r2SCAN with a full core hole predicts that an O atom (of a hydroxyl; neighbours Ga at 1.83 Å (which has 4 O), Ga at 1.92 Å (5 O); H at 1.013 Å; 1.01 Å from the defect) at interstitial H (charge +1; as a hydroxyl; nearest metals Zn at 2.5 Å, Ga at 2.5 Å, Ga at 2.5 Å, Ga at 2.6 Å and Zn at 2.8 Å) in amorphous gallium-zinc oxide (1:1 Ga:Zn) (1 eV broadening, energy scale calibrated to ZnO's measured peak) (remark: such values missed their lab check; a learned potential made the glass; includes a lasting rearrangement of the glass) has a photon energy at which the O K-edge absorption cross section first reaches 0.25 Mb of 533.93 eV, a normalized first moment of the O K-edge XAS spectrum over 528–548 eV of 540.07 eV, a 1st peak energy in O K-XANES (of 3 peaks) of 535.4 eV, a position of the 2nd of 3 oxygen K-edge absorption peaks of 539.2 eV and an energy of the 3rd of 3 absorption maxima at the oxygen K edge of 541.4 eV.
PBEsol gives a single Ti adatom at a B step (with a triangular microfacet) of Os(0001) (remark: the same calculation in r2SCAN+rVV10 missed its lab check on metal adatoms) a ΔE<sub>ads</sub> at the bottom of the step, from the free atom (negative for exothermic adsorption) of -7.260 eV.
r2SCAN gives an Al–Sb defect pair (Al<sub>Ge</sub>–Sb<sub>Ge</sub>) in rutile germania in No. 136 (charge 0, atom: Al with 6 O at 1.85 to 1.92 Å, part of the defect) a QTAIM atomic charge of Al in the ground state of 2.54 e.
r2SCAN with HSE06 band edges predicts that In-site Be (Be<sub>In</sub>) in InAlP<sub>2</sub> (indium aluminum phosphide) in No. 115 (remark: this method missed its lab check) has a max. stable charge state q of 0.00 e and a lowest charge state that is stable of -1 e.
HSE06-D3(BJ)//r2SCAN+rVV10 with a ωB97M-V cluster correction predicts that the etch step (*O)2Si(OH)2 + H2O(g) + H2O(g) → (*O)Si(OH)3 + *OH + H2O(g) (H2O breaking the Si-O back bond, with a second H2O as the proton's relay; once the site has reacted with 1 H2O) on α-cristobalite SiO<sub>2</sub>(101) with 4.9 × 10¹⁴ NH<sub>2</sub> cm⁻² (1.63 nm² cell) (remark: not checked against measurements; a better way to the gas may need less; the surface is metastable, as it has a lower form) has a desorption energy E<sub>des</sub> of the volatile product of 0.70 eV.
r2SCAN ΔSCF on r2SCAN+rVV10 geometries gives a surface Zn atom (bonded to 4 O; 1.3 Å below the adsorbate-free surface's top heavy atom; one of 3 alike) beside reacted HCOOH (split into OH (on Zn) and CHO (on O and Zn)) on hydroxylated wurtzite ZnO(0001), with 5.6 bridging OH per nm² (coverage 0.92 per nm²) (remark: the slab has an unscreened polarization field; the slab's own field lowers the top's lines by roughly 0.2 eV against the substrate's; other products may be lower) a Zn 2p3/2 chemical shift referenced to the substrate's own Zn 2p3/2 line of 0.45 eV and an initial-state part of BE(Zn 2p3/2) − BE(substrate Zn 2p3/2) of 0.24 eV.
PBEsol on r2SCAN+rVV10 geometries predicts that a shorted capacitor of wurtzite ZnO (0001) between IrAl(110) electrodes (8 cation planes thick, CsCl-type IrAl strained to fit the film, abrupt single-domain model) (remark: the same calculation in r2SCAN+rVV10 missed its lab check; the electrode is strained by up to 6.5%; an electrode reconstructed; a band edge is near the Fermi level in r2SCAN+rVV10, so carriers may spill into the film; includes any change in the interface's bonding) has a change in electron Schottky barrier height on polarization reversal (P away from minus toward the electrode) of -0.30 eV.
r2SCAN gives B trapped at a vacancy of Si in palladium silicide in No. 189 (the lowest of the inequivalent Si sites, B next to 9 Pd) a closest B-Pd contact of 2.31 Å and a B–vacancy distance (vacancy on the nearest ideal Si site) of 0.00 Å.
PBEsol predicts that a kink in the close-packed steps (A and B in turn) on the (0001) surface of cobalt in No. 194 (unreconstructed, from the vicinal (-1 3 -2 18) surface with kinks 6.1 Å apart and terraces 7.7 Å wide, mean of the A and B steps, mean over the Co atoms with 7 neighbours within 2.92 Å) has a displacement u<sub>⊥</sub> from the bulk lattice site (normal to the vicinal plane, positive outwards) of -0.12 Å, a mean bond-length relaxation (d − d<sub>bulk</sub>)/d<sub>bulk</sub> of -2.1 %, an ε<sub>d</sub> − E<sub>F</sub> (occupied states only) of -2.00 eV and a local magnetic moment of 1.80 μB.
r2SCAN gives an O atom (bonded to 1 In and 3 Ga; 3.64 Å from the defect) at an O vacancy holding two H (charge 0; as two H on metals; the missing O was bonded to 1 In and 2 Ga; nearest metals Ga at 2.0 Å, Ga at 2.2 Å, In at 2.3 Å, Ga at 2.8 Å and Ga at 3.5 Å) in amorphous indium-gallium oxide (1:2 In:Ga) (remark: such values missed their lab check; a learned potential made the glass) a NQCC C_Q for ¹⁷O of 1.18 MHz and a quadrupolar asymmetry parameter η<sub>Q</sub> of 0.34.
ωB97X-D3(BJ) predicts that the transition state of the gas-phase ligand exchange Mo(CH2CHCH2)Cp(CO)2 + SiH2Cl2 → MoHCp(CO)2 + SiHCl2CH2CHCH2 (singlet path) has a breaking Mo–C bond length of 2.36 Å, an order of the breaking molybdenum-carbon bond from Mayer analysis of 0.86, a breaking Si–H bond length of 1.60 Å, an order of the breaking silicon-hydrogen bond from Mayer analysis of 0.56, a r(Mo–H) for the bond being formed of 1.84 Å and a Mayer bond order between the bond-forming Mo and H atoms of 0.37.
transition-state theory on PBEsol with r2SCAN+rVV10's prefactor predicts that a single Fe adatom on Cu(100) (remark: the same calculation in r2SCAN+rVV10 missed its lab check on barriers; the prefactor is assumed, and may be tenfold off) has a rate constant k<sub>ex</sub>(25 °C) per path for exchange with a surface atom of 0.31 s⁻¹, a rate constant k<sub>ex</sub>(100 °C) per path for exchange with a surface atom of 140 s⁻¹, a rate constant k<sub>ex</sub>(250 °C) per path for exchange with a surface atom of 140000 s⁻¹ and a rate constant k<sub>ex</sub>(400 °C) per path for exchange with a surface atom of 6.6e+06 s⁻¹.